Formula; Space group; Functional; Vibrational free energy (50 K) [meV/atom]; Vibrational free energy (100 K) [meV/atom]; Vibrational free energy (200 K) [meV/atom]; Vibrational free energy (298 K) [meV/atom]; Vibrational free energy (600 K) [meV/atom]; Vibrational free energy (1000 K) [meV/atom]
BiLuO4; C2/c, No. 15; r²SCAN; 59; 57; 46; 27; -70; -254